Mn3W2Cl12 (space group C2/m) / r2SCAN+U+rVV10 / maximum local magnetic moment: 4.49 Bohr magnetons / magnetisation μ_0M: 0.41 T
monoclinic CoWOF6 (space group Cm, No. 8) / DFT-PBE / maximum local magnetic moment: 2.51 Bohr magnetons / magnetisation μ_0M: 0.00 T / lowest energy among non-FM spin configurations, referenced to FM: -28 meV per magnetic atom
rhombohedral Zr2Cu5 (space group R-3m, No. 166) / DFT-r2SCAN / total magnetic moment per atom: 0.0 μB/atom
cubic LaRu4P12 (space group Im-3, No. 204) / DFT-r2SCAN / cell volume per atom: 16 Å³ per atom
hexagonal NaTaSe2 (space group P6_3/mmc, No. 194) / DFT-r2SCAN / cell volume per atom: 20 Å³ per atom
rhombohedral Na2Sr8Si3Bi2 (space group R-3m, No. 166) / DFT-r2SCAN / theoretical band-gap energy: 0.7 eV
tetragonal vanadyl molybdate (space group P4/n, No. 85) / r2SCAN+U / E_compound − E_competing phases: 54 meV/atom
monoclinic MnReBr2Cl4 (space group C2, No. 5) / r2SCAN+U / total magnetic moment per atom: 0.0 μB/atom
rhombohedral NaCu3Se2 (space group R3m, No. 160) / DFT-HSE06 / theoretical band-gap energy: 0.2 eV
ZnTa2O6 (space group P21/c) / DFT-r2SCAN / theoretical band-gap energy: 3.5 eV; vs experiment: ZnTa2O6 (Pbcn): band gap = 4.36 eV
LiInO2 (space group I41/amd) / r2SCAN+rVV10 / mass per unit volume: 5.94 g/cc / E_compound − E_competing phases: -44 meV/atom / E_coh: 4.49 eV/atom
TaReTe4 (space group Pmma) / DFT-PBE / formation enthalpy: -0.2 eV/atom